DFT results

## cubic PbTiO3(100) with a monoclinic Gd3BiO3(100) overlayer
r²SCAN+rVV10 with HSE06 band edges results
remark: 4f levels left out
VBO (film − the substrate): 3.31 eV
CBO (film − the substrate): 1.22 eV

## Ni3Sc/SiO2 interface
r²SCAN with HSE06 band edges results
remark: a learned potential made the glass; doubtful
hole Schottky barrier: 5.39 eV

## P6/mmm MgB2(10-10) on Fm-3m ThO2(111), fit 2
r²SCAN+rVV10 results
shortest nearest-neighbour distance across the interface: 1.50 angstrom
interface dipole (ID): 1.85 eV

## α-SnWO4(010) with a monoclinic ScAl3N4(010) [wurtzite (11-20)] overlayer
r²SCAN+rVV10 with HSE06 band edges results
VBO (film − the substrate): 0.00891 eV
CBO (film − the substrate): 3.27 eV

## P213 RuSi(110) on F-43m ZnS(110)
r²SCAN+rVV10 results
work of separation: 1.18 J m-2
shortest nearest-neighbour distance across the interface: 2.12 angstrom
interface dipole (ID): 0.331 eV

## rhombohedral Ga2O3(0001) on a rhombohedral Al2O3(0001) substrate
r²SCAN+rVV10 results
work of separation: 4.01 J m-2
shortest nearest-neighbour distance across the interface: 1.97 angstrom
interface dipole (ID): -0.302 eV

## rhombohedral RbLuS2(0001) with an orthorhombic AlInN2(110) [wurtzite (10-10)] overlayer
r²SCAN+rVV10 with HSE06 band edges results
VBO (film − the substrate): -2.04 eV
CBO (film − the substrate): -2.76 eV

## pyrochlore La2Hf2O7 (space group Fd-3m), (331) surface
r2SCAN results
remark: may be polar
surface energy γ: 1.42 J m-2

## bcc Ta(110) on a tetragonal Ga2Te5(100) substrate
r²SCAN+rVV10 results
shortest nearest-neighbour distance across the interface: 2.67 angstrom
interface dipole (ID): -0.493 eV

## L10 NbIr(100) on a bcc W(110) substrate
r²SCAN+rVV10 results
work of separation: 5.55 J m-2
shortest nearest-neighbour distance across the interface: 2.55 angstrom
work function of the film minus that of the substrate: -0.338 eV

## I41/amd Sn(110) on P63/mmc WB2(10-12), fit 3
r²SCAN+rVV10 results
work of separation: 2.03 J m-2
shortest nearest-neighbour distance across the interface: 2.41 angstrom
work function of the film minus that of the substrate: -0.201 eV

## interface of In0.0625Ga0.9375As with Al0.9375Ga0.0625As0.9375Sb0.0625 on GaAs(110)
HSE06 with spin–orbit coupling results
CBO (second layer − the first layer): 0.152 eV
VBO (first layer − the second layer): 0.414 eV
calculated energy gap of the first layer: 1.20 eV
calculated energy gap of the second layer: 1.77 eV

## hexagonal MoTe2(0001) on a trigonal SrGeTeO6(0001) substrate
r²SCAN+rVV10 results
work of separation: 0.321 J m-2
shortest nearest-neighbour distance across the interface: 3.32 angstrom
interface dipole (ID): 0.489 eV

## monoclinic HfS3(001) with a monoclinic ZrS3(001) overlayer
r²SCAN+rVV10 with HSE06 band edges results
VBO (film − the substrate): -0.0159 eV
CBO (film − the substrate): 0.0124 eV

## interface of SrHf0.5Sn0.5O3 with CaZrO3 on SrZr0.25Sn0.75O3(001)
a dielectric-dependent hybrid with spin–orbit coupling results
VBO (first layer − the second layer): -0.248 eV
calculated energy gap of the first layer: 6.77 eV
calculated energy gap of the second layer: 6.07 eV

## perovskite YScO3(001) on an orthorhombic CaZrO3(001) substrate
r²SCAN+rVV10 results
work of separation: 3.26 J m-2
shortest nearest-neighbour distance across the interface: 2.08 angstrom
interface dipole (ID): 0.126 eV